DFT results

| Crystal | Symmetry | System | Method | Remark | Result |
|---|---|---|---|---|---|
| LiBa3Ta2O9 | P-3m1, trigonal | niobium-for-tantalum substitution, 1 out of 6 | r²SCAN+SOC | doubtful: it includes the strain energy of another functional's geometry | substitution energy 0.7 eV |
| BaSrTa2N2O4 | Cm, monoclinic | - | SCAN | - | hole mass (harmonic mean over directions) 0.385 m_e |
| MnNiP | P4/nmm, tetragonal | - | MS-B86bl | - | density of states within about 0.2 eV of the Fermi level 0.701 states/eV per atom; spin polarisation near the Fermi level 13.23 %; largest spin moment on one atom 3.598 μB |
| CsLaTe2 | R-3m, rhombohedral | - | PET-OMat-S+D3(BJ) (machine-learned potential) | - | energy of formation -1.5 eV per atom |
| Ta4Mn5Al | P4/mmm, tetragonal | neutral aluminum-site vacancy, 40-atom supercell | SOGGA | doubtful: the result may owe much to the strain of another method's geometry | net spin moment of the cell 11.74 μB; largest spin moment on one atom 1.687 μB |
| Ti3AgCu4 | Pmm2 | Au substituting for Ag, 1 in 4 | r²SCAN | - | substitution energy -0.8 eV |
| ScBi4SbTe9 | Cm, monoclinic | lead-for-bismuth substitution (site 3 of 4), 1 out of 12 | PET-MAD-S 1.6 (machine-learned potential) | doubtful: it includes the strain energy of another functional's geometry | substitution energy -0.2 eV |
| ZrSnTe4 | P2/m, monoclinic | - | rVV10 | - | volume 33 Å³ per atom |
| RhNiCu4 | P4/mmm | - | HSE | - | density of states within about 0.2 eV of the Fermi level 0.408 states/eV per atom |
| Ca3Ga2O6 | I4/mmm, tetragonal | (101) surface plane, 3.7 Å thick layer | r²SCAN | - | electron affinity 3.1 eV |
| K2MnI5 | I4mm | neutral Mn vacancy, 32-atom cell | HSE | - | theoretical widest gap near the Fermi level 1.551 eV; net spin moment of the cell 13 μB; largest spin moment on one atom 4.420 μB |
| CaPdPtGe2 | I-4m2, tetragonal | gold-for-palladium substitution, 1 out of 5 | r²SCAN | - | lattice constant a 4.369 Å; lattice constant c 9.983 Å; mean distance from the doped site to its 4 nearest neighbours 2.556 Å; change in volume per atom 1.344 % |